First-principles data

1. Zr2TiO6 (space group P42/mnm), (001) surface, 14.1 Å film: hybrid DFT (HSE06) calculated Eg (direct) 3.971 eV
2. Cd3MgS3Se (space group Cm): hybrid DFT (HSE06) calculated Eg (direct) 2.211 eV